Simulation summary

Ba2Cu2BiSb (P-4m2)
functional: DFT-LDA
remark: without LO-TO splitting
highest zone-center phonon frequency: 141 cm⁻¹

LiAgCrO<sub>4</sub> (I-4), [001] axis strained uniaxially by +2.4%
functional: DFT (PBEsol)
volume: 14.3 Å³ per atom

LaTlSeTe (P-6m2)
functional: DFT (PBEsol)
remark: without LO-TO splitting
highest zone-center phonon frequency: 171 cm⁻¹

Mg<sub>3</sub>ZnGe<sub>2</sub>Si<sub>2</sub>O<sub>12</sub> (P1)
functional: r2SCAN meta-GGA
mean electron effective mass: 0.42 electron masses

C<sub>28</sub>H<sub>32</sub>CdO<sub>9</sub> (C2), P = 3 GPa
functional: r2SCAN+D3(BJ)
mean electron effective mass: 2.59 electron masses

TaV<sub>2</sub> Laves phase (Fd-3m)
functional: PET-OMat-S (machine-learned potential)
formation energy: -0.12 eV per atom

Mg<sub>2</sub>Co<sub>3</sub>Ga (R-3m)
functional: HSE06 hybrid DFT
net magnetic moment: 0.97 μB per atom

Ba<sub>3</sub>Ti<sub>2</sub>O<sub>7</sub> (Imm2), -3% (010) biaxial strain, out-of-plane dimension fixed
functional: SG4
mean electron effective mass: 0.58 electron masses

ZnB2SiO6 (R-3, No. 148)
functional: DD-r2SCANH
theoretical smallest direct gap: 8.953 eV

Ag<sub>2</sub>CuAlS<sub>4</sub> (I-4)
functional: PET-MAD-S 1.6 (machine-learned potential)
shear modulus (Hill average): 9.59 GPa
Young's modulus (Hill average): 27.46 GPa
elastic constant C11: 75.15 GPa
elastic constant C12: 67.76 GPa
elastic constant C13: 61.79 GPa
elastic constant C33: 74.39 GPa

Zr<sub>2</sub>Ti<sub>2</sub>Zn (Cmmm)
functional: DFT (PBEsol)
elastic Debye temperature: 303.5 K

LuFeNS (P4/mmm)
functional: OFR2
remark: not the ground state
volume: 14.2 Å³ per atom